compound	space group	system	theory	remark	calculated energy gap [eV]
SnPtS4	P2/m	-	r²SCAN+D3(BJ)	-	1.22
Ba4ClIN2	C2/m	-	HSE06	-	1.96
CuCdHgAlSe4	I-4	-	B3PW91	-	1.43
Ir3Rh3Pt	R-3	(10-11) surface, 11.2 Å film	BEEF-vdW	-	0.00
AlNi5SSe	Cmcm	-	HSE06	-	0.00
Nb5Mo4Fe	P4/mmm	(110) surface, 9.0 Å film	HSE06	-	0.00
Mo4Nb5Ru	P4/mmm	(110) facet, 9.0 Å film	r2SCAN	-	0.00
GaPd2Y	Pnma	(100) facet, 10.9 Å film	HISS	-	0.00
Ge4Ni3RuSr2	C222	-	PBEsol	doubtful: it relaxed to a cell whose proportions differ from the given one's by over 8%	0.00
Cu3PtY4	Pmm2	-	r2SCAN	-	0.00
Hg3Mg6S5SeTe3	P31m	-	r2SCAN	-	0.66
HfO6SiSn2	R3	2D sheet, 1 layer	HSE06	-	4.75
Pd3Se	Cmcm	(110) surface, 9.1 Å film	r²SCAN+SOC	-	0.00
Al2GeMn	Cmcm	-	HSE12	-	0.00
Mo3Nb2Ti	Amm2	(010) facet, 9.1 Å film	HISS+SOC	-	0.00
Ag4Cu	-	film, in (0001) orientation,, about 11 Å thick ({111} on the underlying cubic axes), with Pd for the outermost Ag	HSE06	-	0.00
RuTa5	P4/mmm	-	HSE06	-	0.00
Sc3Si5	P-62m	-	MS2	-	0.00
Br3K2Tl	Immm	(001) facet, 20.9 Å film	HSE12	-	4.58
AcAt3	P6_3/m	(0001) facet, 12.3 Å film	sX-LDA	-	2.97
Zn3In2Se6	R3	-	HSE06	-	1.90
LiTe2Ti	P-3m1	(11-20) facet, 9.7 Å film	r2SCAN	-	0.00
Ga2Mg3Y6Zn	Cm	-	HSE06	-	0.00
CaSc2Zn9	C2/m	(100) surface, 12.8 Å film	r2SCAN	-	0.00